Calculated properties

Formula; Space group; Functional; Rigidity modulus [GPa]; Elastic modulus [GPa]; Poisson's ratio σ; Density ρ [g/cc]; Modulus of hydrostatic compression [GPa]; AU
Ti₅MoCo₄; P4/mmm; r2SCAN; 67.4; 178; 0.32; 6.85; 162; 0.12